{"formula": "corundum (aluminum oxide)", "case": "V_Al–Ge_Al center, charge +1, spin 3/2, about C3 symmetry, nucleus: Al with 6 O at 1.82 to 2.00 Å, 1.93 Å from the atom with the most spin, mean of 3 alike", "xc": "r2SCAN on HSE06 geometries", "remark": "a state with opposed spins is lower; the ground state is unsure", "quadrupole coupling eQVzz/h of ²⁷Al [MHz]": 3.38, "net spin on the atom (in its Voronoi cell) [electrons]": -0.006}
{"formula": "wurtzite AlN", "sg": "P63mc", "case": "Al on N's site, charge 0, spin 1, about C3v symmetry, nucleus: Al with 4 Al at 2.29 to 2.33 Å, part of the defect and with the most spin", "xc": "r2SCAN on HSE06 geometries", "quadrupole coupling eQVzz/h of ²⁷Al [MHz]": -26.0, "net spin on the atom (in its Voronoi cell) [electrons]": 0.767}